DFT results

Within PET-OMat-S (machine-learned potential), Nb3MoAl2C2 [P3m1, trigonal] is found to have an isotropic shear modulus μ (Hill approximation) of 101.7 GPa, a Young's modulus (Voigt–Reuss–Hill average) of 253.5 GPa, a C11 of 286.6 GPa, a C12 of 80.33 GPa, a C13 of 123.2 GPa and a C33 of 272.7 GPa.

Na2Pb2S3 [C2/m, monoclinic] was studied in HSE06, where its isotropic shear modulus μ (Hill approximation) equals 14.31 GPa, its Young's modulus (Voigt–Reuss–Hill average) equals 36.00 GPa, its isotropic Poisson ratio (VRH) equals 0.258, its speed of sound (longitudinal, polycrystalline) equals 3.099 km s⁻¹, its polycrystalline transverse sound velocity equals 1.771 km s⁻¹ and its Debye characteristic temperature from elastic data equals 190.8 K.

Within HSE06, K3Ag3Sb2 [R-3m, rhombohedral] is found to have an isotropic shear modulus μ (Hill approximation) of 9.25 GPa, a Young's modulus (Voigt–Reuss–Hill average) of 23.97 GPa, a C11 of 34.67 GPa, a C12 of 10.20 GPa, a C13 of 12.27 GPa and a C33 of 37.51 GPa.

NbMoCuAl3 [P63mc, hexagonal] was studied in PET-OMat-S (machine-learned potential), where its isotropic shear modulus μ (Hill approximation) equals 88.99 GPa, its Young's modulus (Voigt–Reuss–Hill average) equals 222.1 GPa, its maximum phonon frequency at Γ (simulation cell) equals 536.3 1/cm, its E_mix (ref. Nb2CuAl3 and Mo2CuAl3, both P63/mmc) equals 1.683 meV per atom, its isotropic Poisson ratio (VRH) equals 0.248 and its speed of sound (longitudinal, polycrystalline) equals 6.524 km s⁻¹.

Mn3Fe2Co6Ge [Imm2] was studied in PET-OMat-S (machine-learned potential), where its isotropic shear modulus μ (Hill approximation) equals 89.87 GPa, its Young's modulus (Voigt–Reuss–Hill average) equals 229.1 GPa, its maximum phonon frequency at Γ (simulation cell) equals 292.6 1/cm, its E_mix (ref. Mn5Co6Ge and Fe5Co6Ge, both Immm) equals -5.779 meV per atom, its isotropic Poisson ratio (VRH) equals 0.275 and its speed of sound (longitudinal, polycrystalline) equals 5.909 km s⁻¹.

LuSc3In2F14 [Imm2, orthorhombic] was studied in SevenNet-0 (machine-learned potential), where its isotropic shear modulus μ (Hill approximation) equals 33.08 GPa, its Young's modulus (Voigt–Reuss–Hill average) equals 85.98 GPa, its maximum phonon frequency at Γ (simulation cell) equals 544.3 1/cm, its E_mix (ref. Sc2InF7 and Lu2InF7, both Cmmm) equals 0.536 meV per atom, its isotropic Poisson ratio (VRH) equals 0.299 and its speed of sound (longitudinal, polycrystalline) equals 5.157 km s⁻¹.

Within rigid-ion Morse (force field), Sn2SiGeO8 [I-4m2, tetragonal] is found to have an isotropic shear modulus μ (Hill approximation) of 74.44 GPa, a Young's modulus (Voigt–Reuss–Hill average) of 199.5 GPa, a C11 of 349.4 GPa, a C12 of 175.5 GPa, a C13 of 128.0 GPa and a C33 of 319.6 GPa.

Within PET-OMat-S (machine-learned potential), PtRh5Al6 [Cmmm] is found to have an isotropic shear modulus μ (Hill approximation) of 69.07 GPa, a Young's modulus (Voigt–Reuss–Hill average) of 184.6 GPa, a maximum phonon frequency at Γ (simulation cell) of 382.4 1/cm, an isotropic Poisson ratio (VRH) of 0.336, a speed of sound (longitudinal, polycrystalline) of 5.642 km s⁻¹ and a polycrystalline transverse sound velocity of 2.804 km s⁻¹.